Computed values

rev-vdW-DF2//r²SCAN+rVV10 run on aminated (001) face of monoclinic-phase HfO2 carrying 3.8 bridge-bonded NH2 and 3.8 bridge-bonded OH per square nanometer, after adsorbing 1.9 molecules of HCl per square nanometer, 1.05 nm² supercell (remark: a rebuilt layer, which a real surface needn't reach; the starting surface has a lower form) finished: ΔE_vac vs. the unmodified surface (referenced to the potential deep in the slab) = -0.58 eV